With DD-PBE0 on HSE06 geometries, we obtain for an As–Be defect pair (AsN–BeGa) in wurtzite GaN (charge 0, spin 1/2, about Cs symmetry, nucleus: Ga with 4 N at 1.94 to 1.95 Å, 4.77 Å from the atom with the most spin, mean of 2 alike) (remark: the isotropic part lacks core polarization) an A_iso(⁶⁹Ga) of 26.6 MHz and an axial hyperfine coupling constant b of ⁶⁹Ga (with A∥ = a + 2b) of 5.21 MHz.